Calculated properties

ordered InSe0.75S0.25, neutral In vacancy (site 3 of 8) in a sheet, 32-atom supercell
functional: r2SCAN
height between the outermost atoms: 5.530 Å
mean outward shift of the defect site's first shell of neighbours: -0.781 Å
largest shift of a host atom: 1.308 Å

tetragonal RhRuTiZn [P4mm, no. 99]
functional: PET-MAD-S 1.6 (machine-learned potential)
bulk modulus: 188 GPa